According to PET-OMat-S (machine-learned potential), a neutral Ga vacancy (site 4 of 4) in Ga4Al3N7 (Cm) (28-atom cell, from the pure elements) has a formation energy of 7.21 eV. At the PET-OMat-S (machine-learned potential) level, gadolinium cobalt carbide (GdCoC2) (Cc) shows a formation energy of -0.38 eV/atom. At the r2SCAN meta-GGA level, the (101) surface of InBi (P4/nmm) (6.9 Å film) shows a theoretical band gap of 0.00 eV. At the GGA-PBEsol level, the neutral Va_Ge defect (site 1 of 2) in strontium germanide (SrGe2) (R-3m) (supercell of 24 atoms, under germanium-rich conditions) (remark: doubtful) shows a formation energy of 1.96 eV. According to SevenNet-0 (machine-learned potential), a neutral Gd vacancy in GdMnSi (P4/nmm) (24-atom cell, from the pure elements) has a formation energy of 2.37 eV. At the HISS level, the Se_Te defect in GaHgSbTe (R3m) (25% Se doping) shows a theoretical widest gap near the Fermi level of 0.597 eV and a theoretical gap between filled and empty levels of 0.597 eV. According to r2SCAN meta-GGA, a two-dimensional crystal of tantalum cobalt telluride (TaCoTe5) (Cmcm) (2 ML) has a density of states within about 0.2 eV of the Fermi level of 0.489 states/eV per atom. According to PBEsol+DMFT, the Fe_Ru defect (8-fold site) in intermetallic V4Ru3Co (P4/mmm) (1/12 substitution) has a largest lasting moment of a d shell in the paramagnet of 1.679 μB and a largest instantaneous moment of a d shell of 2.213 μB. At the r2SCAN meta-GGA level, the S_C defect in tetragonal YC2 (6.25% S doping) shows a lattice constant a of 3.689 Å, a lattice constant c of 6.291 Å, a mean distance from the doped site to its nearest neighbour of 1.711 Å and a change in volume per atom of 2.473 %. According to HSE06 hybrid DFT, the As_Sb defect in gold antimonide (Au3Sb2) (R-3m) (1/14 substitution) has a density of states within about 0.4 eV of the Fermi level of 0.380 states/eV per atom. At the DFT-LDA level, the N_O defect (4-fold site) in titanium oxide (Ti3O4) (I4/mmm) (1/20 substitution) shows a density of states within about 0.4 eV of the Fermi level of 0.346 states/eV per atom. According to GGA-PBEsol, Hg2CuBSe4 (I-4) has a theoretical gap between filled and empty levels of 0.000 eV. According to SevenNet-0 (machine-learned potential), intermetallic BaBi5 (Immm) (remark: doubtful: it relaxed to a cell whose proportions differ from the given one's by over 8%; without LO-TO splitting) has a highest zone-center phonon of 78 cm-1. According to DFT-LDA, the Mo_Sb defect (site 4 of 4) in Sb4Te3 (C2/m) (1/24 substitution) (remark: doubtful: it includes the strain energy of another functional's geometry) has a substitution energy of 1.46 eV. At the GGA-PBEsol level, intermetallic Hf2AgPdCu2 (I4/mmm) shows a density of states within about 0.4 eV of the Fermi level of 0.394 states/eV per atom, a shear modulus (Hill average) of 55.19 GPa, a Young's modulus (Hill average) of 148.2 GPa, a highest zone-centre vibration of the computed cell of 197.8 cm⁻¹, an energy of mixing from HfPdCu and HfAgCu in the P4/mmm structure of -19.81 meV/atom and a Poisson's ratio (Hill average) of 0.343. At the r2SCAN meta-GGA level, intermetallic Pd13Sn2 (P-1) shows a density of states within about 0.4 eV of the Fermi level of 0.951 states/eV per atom. According to r2SCAN meta-GGA, the (100) surface of Cu2NiO3 (Pmmn) (7.9 Å film) (remark: not the ground state) has a largest spin moment on one atom of 1.642 μB. At the r2SCAN+rVV10 level, lanthanum bismuth telluride (La3Bi2Te) (P-3m1) shows a volume of 35.5 Å³/atom. At the SG4 level, Ga4NAs3 (Amm2) shows a density of states within about 0.4 eV of the Fermi level of 0.142 states/eV per atom. According to GGA-PBEsol, intermetallic Rh5Sn (Cmmm) (remark: without LO-TO splitting) has a highest zone-center phonon of 232 cm-1. At the AM05 level, intermetallic FeCo23Ni6Cu6 (P31m) shows a density of states within about 0.4 eV of the Fermi level of 0.971 states/eV per atom, a spin polarisation near the Fermi level of -59.09 % and a largest spin moment on one atom of 2.450 μB. At the HSE06 hybrid DFT level, the neutral In_Si defect in In2CdSiAs4 (I-42m) (supercell size: 32 atoms, reference: pure elements) (remark: doubtful: it includes the strain energy of another functional's geometry) shows a formation energy of 0.77 eV. According to PBEsol+DMFT, MnLi2TeO6 (C2) has a largest lasting moment of a d shell in the paramagnet of 2.963 μB and a largest instantaneous moment of a d shell of 3.167 μB. At the r2SCAN+SOC level, the neutral Pd_Sc defect (11-fold site) in scandium palladium arsenide (Sc5Pd2As) (Fmmm) (supercell size: 32 atoms, reference: pure elements) (remark: doubtful: it includes the strain energy of another functional's geometry) shows a formation energy of 0.22 eV.